Computed values

diamond cubic silicon, complex formed by a substitutional Zn dopant and a substitutional Zn dopant, charge -1, spin 1/2, about C2h symmetry, nucleus: Si with 4 Si at 2.34 to 2.36 Å, 3.8 Å from the atom with the most spin, mean of 4 alike / HSE (remark: probably depends on the cell's size; the isotropic part lacks core polarization) / A_iso(²⁹Si) -3.52 MHz / silicon-29 dipolar hyperfine coupling constant (A∥ − A_iso)/2 -1.84 MHz